amorphous SiO2 with 4.1 OH per nm², C atom (in C4H12NSi; bonded to 2 H, N and C; one of 2 alike) of the adsorbed product of the step O-H* + SiH2(NEt2)2 → O-SiH2(NEt2)* + HNEt2, coverage 0.69 per nm²
functional: HSE06 ΔSCF on r2SCAN+rVV10 geometries
remark: not checked against measurements; one small patch, and a learned potential made the glass; the surface is metastable, as it has a lower form; the product may have lower forms
core-level C 1s binding-energy shift (relative to C bonded to 2 H, N and C in gaseous SiH2(NEt2)2): -0.04 eV

uncovered, distorted (100) face of TaN in its cubic phase, C atom (bonded to 3 H and Al) of intact adsorbed AlMe3, surface coverage 0.65 nm⁻²
functional: PBEsol ΔSCF on r2SCAN+rVV10 geometries
remark: not checked against measurements; the thin slab distorts; the surface is metastable, as it has a lower form; the slab is probably too thin, so it may be 0.4 eV off
vacuum-referenced C 1s BE shift (adsorbate-free substrate's work function added) from the vapor-phase AlMe3 value for C with bonds to 3 H and Al: -1.86 eV